DFT results

Rb2S3 (rubidium trisulfide) (space group Cmc21) by PBEsol -> algebraically smallest principal piezoelectric strain constant under a polar-axis field -3.59 pC/N, k²_max (thickness-shear mode) 1.4 %, maximum e31,f 0.22 C/m², highest thin-film figure of merit for energy harvesting (e31,f²/ε) 0.8 GPa
SrCaSi (space group Pnma) by r2SCAN's bands fitted to HSE06's (with spin-orbit coupling) -> energy gap Eg of the band structure used, at the HSE06+SOC level 0.81 eV